[RPBE//rev-vdW-DF2] CH2CH + O → C2H2 + OH reaction with all species adsorbed on Rh(111) (remark: a lower path, on which other bonds change too, may exist): ΔE‡ from the separately adsorbed reactants = 1.24 eV
[RPBE//rev-vdW-DF2] reaction Ir(MeCp)(chd)* + H* → Ir(chd)* + MeCpH* on Ir(111), MeCpH: 1-methylcyclopentadiene, chd: 1,3-cyclohexadiene (remark: only an estimate, as no saddle converged): ΔE‡ from the separately adsorbed reactants = 1.00 eV
[r²SCAN+rVV10//rev-vdW-DF2] reaction Cu(hfac)(cod)* + H* → Cu(cod)* + Hhfac* on Cu(111), Hhfac: hexafluoroacetylacetone (enol), cod: 1,5-cyclooctadiene, hfac: hexafluoroacetylacetonate (remark: the same calculation in rev-vdW-DF2 missed its lab check; DFT didn't follow the whole path): ΔE‡ from the separately adsorbed reactants = 0.75 eV
[r²SCAN+rVV10//rev-vdW-DF2] reaction Co(EtCp)2* + H* → Co(EtCp)* + EtCpH* on Si-terminated CoSi2(111), EtCpH: 1-ethylcyclopentadiene (remark: the same calculation in rev-vdW-DF2 missed its lab check; the path may rise further; only an estimate, as no saddle converged): ΔE‡ from the separately adsorbed reactants = 2.16 eV
[RPBE//rev-vdW-DF2] reaction HF* + O* → OH* + F* on Mo(111): ΔE‡ from the separately adsorbed reactants = 0.20 eV
[rev-vdW-DF2] CHCHCHC + O → CCHCHC + OH reaction with all species adsorbed on Ru(0001) (remark: this method missed its lab check): ΔE‡ from the separately adsorbed reactants = 1.49 eV
[optB88-vdW//rev-vdW-DF2] c-[C(CHCH3)CHCHCHCH]* + O* → c-[C(CHCH2)CHCHCHCH]* + OH* on Ni(111) (remark: the same calculation in rev-vdW-DF2 missed its lab check): ΔE‡ from the separately adsorbed reactants = 1.29 eV
[optB88-vdW//rev-vdW-DF2] reaction Ti(Cp)* + H* → Ti* + CpH* on Si-terminated C54-TiSi2(111) (remark: the same calculation in rev-vdW-DF2 missed its lab check; only an estimate, as no saddle converged): ΔE‡ from the separately adsorbed reactants = 2.49 eV